Calculated properties

r²SCAN gives wurtzite-derived Zn2SbN3 (Cmc21) a mean electron effective mass of 0.11 m_e.
r²SCAN+rVV10 predicts that HgMnS2 (P-4m2) has a mean electron effective mass of 0.25 m_e.
r²SCAN+rVV10 gives TlVO3 (Pbcm) a mean electron effective mass of 5.80 m_e.
r²SCAN predicts that ScSI (Pmmn) has a mean electron effective mass of 2.13 m_e.
r²SCAN+rVV10 gives TlInS2-III a mean electron effective mass of 0.31 m_e.
r²SCAN predicts that TlCuO (Cmcm) has a mean electron effective mass of 0.18 m_e.
r²SCAN gives scheelite-type HfSiO4 (I41/a) a mean electron effective mass of 5.34 m_e.
r²SCAN predicts that Ba8HfSn7O24 (Pm-3m) has a mean electron effective mass of 0.27 m_e.
r²SCAN+rVV10 predicts that Ag2ScInS4 (R-3m) has a mean electron effective mass of 0.32 m_e.
r²SCAN predicts that K2NiF4-type Ca2GeO4 has a mean electron effective mass of 0.46 m_e.
r²SCAN+U+rVV10 gives MnBr2 (P-3m1) a mean electron effective mass of 1.56 m_e.
r²SCAN gives Ca3PbS4 (Cmmm) a mean electron effective mass of 0.51 m_e.
r²SCAN gives InAlSiO4 (P63) a mean electron effective mass of 0.70 m_e.
r²SCAN+D4 predicts that ordered W0.5Mo0.5S2 (P-6m2) has a mean electron effective mass of 0.71 m_e.
r²SCAN+D4 gives AgI (F-43m) a mean electron effective mass of 0.22 m_e. Experimentally, AgI (phase not stated) has an electron mass of 0.53 m_e (weighted average over directions).
r²SCAN predicts that Ba2TiPoO6 (Fm-3m) has a mean electron effective mass of 2.05 m_e.
r²SCAN+rVV10 predicts that RhI2Cl (Cmc21) has a mean electron effective mass of 1.74 m_e.
r²SCAN+U+rVV10 predicts that MgMnBr4 (R-3m) has a mean electron effective mass of 1.55 m_e.
r²SCAN gives NaTiON (Pmmn) a mean electron effective mass of 0.38 m_e.
r²SCAN+D4 gives chalcopyrite ZnSiAs2 a mean electron effective mass of 0.35 m_e.
r²SCAN gives Ca2MnZnSb2F2 (P-4m2) a mean electron effective mass of 2.28 m_e.
r²SCAN predicts that CuSbS2 (Pnma) has a mean electron effective mass of 0.60 m_e.
r²SCAN gives BaLa2Sn3O10 (P4/mmm) a mean electron effective mass of 0.30 m_e.
r²SCAN gives monoclinic SrAl2O4 a mean electron effective mass of 0.44 m_e.
r²SCAN+rVV10 gives HgZnGeSe4 (I-4) a mean electron effective mass of 0.14 m_e.
r²SCAN+D4 gives GaTeI (P3m1) a mean electron effective mass of 0.17 m_e.
r²SCAN+rVV10 gives RbICl2 (Pnma) a mean electron effective mass of 2.63 m_e.
GGA-PBE gives BaYInTe3 (Imm2) a mean electron effective mass of 0.63 m_e.
r²SCAN predicts that Cu2HgSiS4 (Pmn21) has a mean electron effective mass of 0.23 m_e.
r²SCAN predicts that La2MgGeO6 (Fm-3m) has a mean electron effective mass of 0.66 m_e.
r²SCAN+rVV10 predicts that ordered InI0.5Br0.5 (Pmmn) has a mean electron effective mass of 0.24 m_e.
r²SCAN+D4 predicts that P-AuBr has a mean electron effective mass of 0.68 m_e.